[PBEsol] LiMgPdSn-type TiFeCoAl: Debye velocity v_D = 5.01 km/s, maximum sound velocity over all directions = 7.68 km/s, slowest speed of sound in any crystal direction = 4.49 km/s, polycrystalline specific acoustic impedance ρv_L = 51.0 MRayl, Cahill–Watson–Pohl κ_L,min at room temperature = 1.38 W/m-K
[r²SCAN] Cs4BaU3O12 in Im-3, No. 204: Debye velocity v_D = 2.82 km/s, maximum sound velocity over all directions = 4.57 km/s, slowest speed of sound in any crystal direction = 2.35 km/s, polycrystalline specific acoustic impedance ρv_L = 30.2 MRayl, Cahill–Watson–Pohl κ_L,min at room temperature = 0.70 W/m-K